- Y166 (No. 191), (0001) surface: r2SCAN meta-GGA surface energy 0.87 J/m2
- monoclinic CoMnV$_4$O$_{12}$ (C2, monoclinic): Boltzmann equation in the hybrid HSE06 share of the lattice thermal conductivity that is tunnelling between modes at 300 K by the Boltzmann equation in HSE06 19.70 %, mean width of the phonons, as a share of their frequency, in HSE06 at 300 K 3.6 %
- tetragonal Fe$_5$Al$_4$Si (P4/mmm, tetragonal): r2SCAN meta-GGA density 5.71 g/cm³, energy above competing phases 28 meV/atom, cohesive energy 4.47 eV/atom, states at Fermi level 0.39 per eV per atom
- cubic ThAl$_2$ (Fd$\bar{3}$m, cubic), (331) facet: r2SCAN meta-GGA work function 3.38 eV